Computed values

At the PBEsol + harmonic transition-state theory on rescaled r²SCAN geometries and vibrations level, diffusion of interstitial bromine in VSi₂ (space group P6₂22) (at rest Br takes a site of Si and pushes that atom out, in the fastest direction, within the (001) plane, under 1 bar each of HBr and H2, as if the solution stayed dilute and no compound formed) (remark: not checked against measurements; the lowest interstitial has a host atom off its site, which may take a high barrier to reach; in the undisturbed crystal it would dissolve less, bind to vacancies much more strongly and perhaps move faster; the small cell strains the saddle, raising its energy) shows a common logarithm of the permeability coefficient in atoms per metre per second at 100 °C of -113.8, a common logarithm of the permeability coefficient in atoms per metre per second at 400 °C of -56.0 and a common logarithm of the permeability coefficient in atoms per metre per second at 800 °C of -29.1. At the TASK on r²SCAN+rVV10 geometries level, 2H-MoTe2 (P63/mmc) with Sb on 2.08% of the Te sites (5.4×10²⁰ cm⁻³) (bulk layered crystal, periodic array of neutral dopants, at the undoped r2SCAN+rVV10 lattice, no spin-orbit coupling) (remark: not checked against measurements) shows a valence band maximum minus Fermi energy for the pristine crystal with an equal number of holes in the rigid-band picture of 0.131 eV and a density of states at EF with the host bands unperturbed and EF shifted to give the same hole concentration of 7.9e+21 per eV per cm³. At the DLPNO-CCSD(T)/CBS//B3LYP-D4 plus ωB97M-V/SMD solvation level, Zr–N bond breaking by HF₂⁻(aq) in the ZrF₃-NH₂ cluster model of an oxidized Zr nitride surface (3 further explicit waters, etchant at 1 mol/L, a path on which the metal first binds the new group) (remark: this method missed its lab check; the change with temperature is unreliable; the metal has fewer neighbors than in many solids, so may react far more easily than its film; the metal may hold too few waters; ωB97M-V's barriers on metals are below measured ones) shows a base-10 logarithm of the per-bond Eyring rate in s⁻¹ at 80 °C and an etchant concentration of 1 mol L⁻¹ of 5.5. According to optB88-vdW//rev-vdW-DF2, the reaction Ir(CH2CHCHCH2)(Cp)* + O* → Ir(Cp)* + CH2CHCHCH2O* on Ir(211) precovered with 7.7 O per nm² (1.82 nm² cell) (remark: the same calculation in rev-vdW-DF2 missed its lab check on clean surfaces' barriers; the barrier may be too high, as the path starts above the reactants' lowest state; the barrier may be too low, as DFT didn't follow the whole path; DFT didn't follow the whole path) has an Ea relative to separately adsorbed reactants of 1.75 eV.